Simulation summary

| Compound | System | Functional | Remark | Energy referenced to the wurtzite film [meV per formula unit] |
|---|---|---|---|---|
| Mg-Ti co-doped h-BN-like GaN (16.7% Mg, 16.7% Ti of cation sites), constrained to be planar | on a wurtzite-phase (0001) template at -2% epitaxial strain, single quasirandom Ga$_{32}$Mg$_8$Ti$_8$N$_{48}$ supercell | r2SCAN+rVV10 | not checked against measurements | 497.3 |
| In-doped layered hexagonal GaN (8.33% of cation sites, layers held flat) | on a wurtzite-phase (0001) template at +3% epitaxial strain, single quasirandom Ga$_{44}$In$_4$N$_{48}$ supercell | r2SCAN+rVV10 | not checked against measurements | 425.3 |